Calculated properties

DFT-HSE06 run on trigonal Rb3Tm(BO3)2 (P-3m1, trigonal) (remark: 4f levels left out) finished: calculated direct band gap = 4.34 eV
r2SCAN+rVV10 shifted to the HSE06 gap run on tetragonal YOI (P4/nmm, tetragonal) finished: ordinary refractive index at 589 nm = 2.23, refractive index along the c axis at 589 nm = 2.09
DFT-r2SCAN run on tetragonal TiRhPdIn (I-4m2, tetragonal) finished: DOS at EF = 0.25 per eV per atom
DFT-r2SCAN run on cubic CaAu4Sb (F-43m, cubic) finished: reflectivity at 450 nm = 55 %, reflectivity at 550 nm = 51 %, reflectivity at 633 nm = 52 %, reflectivity at 650 nm = 52 %
DFT-r2SCAN run on tetragonal Nb2VRu9 (P4/mmm, tetragonal) finished: spectral width of the hyperbolic regime = 0.00 eV, average interband ε₂ between 800 and 2500 nm = 60
DFT-r2SCAN run on Sr3Ga2N4 (C2/c) finished: me* = 0.26 m₀
DFT-r2SCAN run on alpha-ThNi2P2 finished: reflectivity at 450 nm = 45 %, reflectivity at 550 nm = 43 %, reflectivity at 633 nm = 43 %, reflectivity at 650 nm = 44 %
DFT-r2SCAN run on NdCuSi (P63/mmc) finished: real relative permittivity (n² − k²) at 633 nm = -1.9, absorptive part ε2 of the complex permittivity for 633 nm light = 9.3
DFT-r2SCAN run on monoclinic La2AlSi (P21/m, monoclinic) finished: E_form = -0.66 eV atom⁻¹
DFT-r2SCAN run on rhombohedral SrLa3Al8 (R3m, rhombohedral) finished: product of resistivity and electron mean free path along the least favourable axis = 20.9 ×10⁻¹⁶ Ω m²
r2SCAN+rVV10 run on monoclinic C14H19NO3 (P21, monoclinic) finished: energy offset between the first and second valence bands = 0.00 eV
DFT-r2SCAN run on LaPt2Ga2 (I4/mmm) finished: real relative permittivity (n² − k²) at 633 nm = -5.5, absorptive part ε2 of the complex permittivity for 633 nm light = 12
DFT-r2SCAN run on tetragonal Cu2MgO4 (I41/amd, tetragonal) finished: energy offset between the first and second valence bands = 0.03 eV
r2SCAN+rVV10 run on tetragonal Ba2Ag3InSb4 (P-4m2, tetragonal) finished: partial DOS of Ba 5d states at EF per eV and Ba atom = 0.13, partial DOS of Ag 4d states at EF per eV and Ag atom = 0.035, partial DOS of In 5s states at EF per eV and In atom = 0.23, partial DOS of In 5p states at EF per eV and In atom = 0.18, partial DOS of Sb 5s states at EF per eV and Sb atom = 0.039, partial DOS of Sb 5p states at EF per eV and Sb atom = 0.27
DFT-r2SCAN run on orthorhombic Ba2AuSi (Cmcm, orthorhombic) finished: bare intraband plasma frequency ħω_p = 3.01 eV, smallest principal value of unscreened ħω_p = 0.80 eV, first (lowest) plasmon energy = 8.60 eV, solar absorptivity of the opaque material = 54 %, light transmittance τv of a 10 nm layer = 48 %, spectral width of the hyperbolic regime = 0.29 eV
DFT-r2SCAN run on Ti3Co (Cmcm) finished: partial DOS of Ti 3d states at EF per eV and Ti atom = 0.82, partial DOS of Co 3d states at EF per eV and Co atom = 0.45
DFT-r2SCAN run on TiFeRh2 (P4/mmm) finished: net magnetic moment μ = 0.00 μB/atom
r2SCAN+U+rVV10 run on monoclinic Fe2IrCl8 (Cm, monoclinic) finished: energy above the ground-state hull = 108 meV/atom, density ρ = 3.59 g/cc, formation energy with SOC = -0.860 eV atom⁻¹
r2SCAN+rVV10 run on triclinic BiRuO5 (P1, triclinic) finished: me* = 2.60 m₀
DFT-r2SCAN run on orthorhombic BaCu2SiS4 (I222, orthorhombic) finished: mean Bader effective charge QB of Ba = 1.54 e, mean Bader effective charge QB of Cu = 0.43 e, mean Bader effective charge QB of Si = 2.67 e, mean Bader effective charge QB of S = -1.27 e
DFT-r2SCAN run on tetragonal Ba2LaAg3O6 (P4/mmm, tetragonal) finished: mean Bader effective charge QB of Ag = 0.68 e, mean Bader effective charge QB of Ba = 1.57 e, mean Bader effective charge QB of La = 2.13 e, mean Bader effective charge QB of O = -1.22 e
DFT-r2SCAN run on tetragonal Li2HfTiRh2Ge2 (P-4m2, tetragonal) finished: volume per atom = 14.2 A^3/atom
r2SCAN+rVV10 run on triclinic ZnC6H2O4N2·2H2O (P-1, triclinic) finished: 2p-projected electron count per N site in the occupied bands = 3.4, DOS-weighted average of E − E_VBM over occupied N 2p states = -4.67 eV, 1s-projected electron count per H site in the occupied bands = 0.5, DOS-weighted average of E − E_VBM over occupied H 1s states = -6.74 eV
DFT-r2SCAN run on Y2Ni2Cu (Immm) finished: mean Bader effective charge QB of Y = 1.51 e, mean Bader effective charge QB of Ni = -1.13 e, mean Bader effective charge QB of Cu = -0.76 e